[TM] WMo2CrC4 (Pmm2, no. 25), ordered Pmm2 structure with 44% unlike-atom pairs: electronic density of states near the Fermi level (within about 0.4 eV) = 0.251 states/eV per atom
[r2SCAN] Ba2ScSnO6 (Fm-3m): electronic density of states near the Fermi level (within about 0.4 eV) = 0.719 states/eV per atom